Simulation summary

1. Gd2CdSe4 (Fd-3m), (311) surface plane: r2SCAN γ_surf 0.60 J m⁻²
2. Y2SeS2 (Pnma), (013) surface: r2SCAN+rVV10 γ_surf 0.82 J m⁻²
3. Sr3IrN3 (P63/m), (0001) surface: r2SCAN γ_surf 0.63 J m⁻²
4. BaCaGe (Pnma), (100) surface: r2SCAN γ_surf 0.57 J m⁻²
5. Pb4Zr3TiO12 (Pm), (100) surface: r2SCAN γ_surf 0.94 J m⁻²
6. Mg3In (P63/mmc), (0001) surface: LDA γ_surf 0.59 J m⁻²
7. HoCoAl2 (Cmcm), (010) surface plane, NM calculation: r2SCAN γ_surf 1.29 J m⁻²
8. orthorhombic SiS2 (Ibam), (120) surface: r2SCAN+rVV10 γ_surf 0.12 J m⁻²
9. Ba2IrN2 (I4/mmm), (211) surface plane: r2SCAN γ_surf 0.58 J m⁻²
10. diamminemagnesium chloride (Imma), (031) surface plane: r2SCAN+rVV10 γ_surf 0.29 J m⁻²
11. CaAgF5 (P-1), (011) surface: r2SCAN γ_surf 0.26 J m⁻²
12. bcc Fe (Im-3m), (211) surface: r2SCAN γ_surf 2.58 J m⁻²; vs measured: Fe (Im-3m): mean surface energy 1.95 J/m²
13. Ba2MgO3 (Fddd), (113) surface plane: r2SCAN (remark: perhaps lowered by a distortion) γ_surf 0.21 J m⁻²
14. Mn3Fe (Immm), (112) surface plane: r2SCAN γ_surf 1.99 J m⁻²
15. magnesium cobaltite (Fd-3m), (100) surface plane, NM calculation: r2SCAN γ_surf 1.59 J m⁻²
16. ordered Ba0.5Ca0.5Te2 (I422), (101) surface plane: r2SCAN γ_surf 0.35 J m⁻²
17. Ba2TeF2 (I4/mmm), (001) surface plane: r2SCAN γ_surf 0.60 J m⁻²
18. HfZr2Rh3 (P-3m1), (10-10) surface plane: r2SCAN γ_surf 1.68 J m⁻²
19. Mg2Ni7 (C2/m), (130) surface plane: r2SCAN γ_surf 1.85 J m⁻²
20. TlScSe2 (R-3m), (0001) surface plane: r2SCAN+rVV10 γ_surf 0.34 J m⁻²
21. Ag2Al5 (R-3m), (10-17) surface: r2SCAN γ_surf 0.74 J m⁻²
22. MgFeCrO4 (Imma), (211) surface plane: r2SCAN+U (remark: may be polar) γ_surf 1.70 J m⁻²
23. C15 ScNi2, (111) surface plane, NM calculation: r2SCAN γ_surf 2.10 J m⁻²
24. Mn6RhPt (P4/mmm), (111) surface plane: r2SCAN γ_surf 1.87 J m⁻²